| crystal | space group | system | theory | remark | result |
|---|---|---|---|---|---|
| SrCuGaP2 | I-4m2 | - | DFT (PBEsol) | - | mean atomic volume 19 Å^3/atom |
| In1 Sb1 Se1 Te2 | Cm | - | rev-vdW-DF2 | - | mean atomic volume 32 Å^3/atom |
| Co11 Rh1 | Pmm2 | - | DFT (PBEsol) | - | total magnetic moment per atom 1.5 Bohr magnetons per atom |
| GaPSe4 | I-4 | -1.2% biaxial strain in the (001) plane | revPBE+D3(BJ) | doubtful: it relaxed to a cell whose proportions differ from the given one's by over 8% | mean atomic volume 24 Å^3/atom |
| Pb3 Se1 Te2 | P$\bar{3}$m1 | - | CHGNet 0.3.0 (machine-learned potential) | - | mean atomic volume 34 Å^3/atom |
| ordered Ta$_{0.75}$Nb$_{0.25}$C | C2/m | +3% (001) biaxial strain, out-of-plane dimension fixed | PET-OMAD-S (machine-learned potential) | - | strain energy E$_{s}$ 40.54 meV/atom; mean biaxial stress (tension positive) 18.55 GPa |
| Hf1 O8 Si1 Sn2 | P3m1 | - | SevenNet-0 (machine-learned potential) | - | E$_{f}$ -2.2 eV per atom |
| Ba2ZrSnO6 | P4/mmm | - | DFT (PBEsol) | - | E$_{f}$ -2.9 eV per atom |
| Mn2 O8 S1 Se1 | Amm2 | +2% (001) biaxial strain, out-of-plane dimension fixed | PBE+U | - | maximum atom-resolved spin moment 4.696 μB |
| As2 Cd3 I2 Mn1 | P3m1 | - | MACE-MPA-0 (machine-learned potential) | - | E$_{f}$ -0.2 eV per atom |
| Al1 O3 V1 | R32 | (0001) plane strained biaxially by +0.5% | AM05 | - | calculated electronic band gap 0.0 eV |
| ordered Ge$_{0.5}$Si$_{0.5}$C | P3m1 | +3.6% (11$\bar{2}$0) biaxial strain, out-of-plane dimension fixed | GFN1-xTB (tight binding) | - | strain energy E$_{s}$ 40.67 meV/atom; mean biaxial stress (tension positive) 14.16 GPa |
| Hf1 Mo2 W2 Zr1 | Imm2 | - | SevenNet-0 (machine-learned potential) | - | mean atomic volume 19 Å^3/atom |
| Na2 Nb1 O6 Ta1 | R$\bar{3}$ | ε_[0001] = -3%, uniaxial | r2SCAN+rVV10 | - | calculated smallest direct gap 2.681 eV |
| Al1 Ga1 In2 O6 | R3 | - | DFT (PBE) | doubtful | directionally averaged hole effective mass (harmonic mean) 1.760 m₀ |
| GaAl2N3 | P63mc | - | PBEsol+D3 | doubtful: it includes the strain energy of another functional's geometry | E − E(P3m1 order, 17% unlike pairs) 0.316 meV/atom |